Q: What does r2SCAN+rVV10 give for brookite TiO2(111) (Pbca, free-standing slab, 6 cation layers) (indices defined for lattice constants 9.2, 5.4, 5.1 Å, nothing adsorbed) (remark: not checked against measurements)?
A: The diagonal component of the surface stress tensor along the 7.47 Å cell edge (tension positive) is 0.76 N/m, the surface stress perpendicular to the 7.47 Å cell edge (tensile positive) is -0.33 N/m and the absolute shear surface stress along the 7.47 Å lattice vector is 0.21 N/m.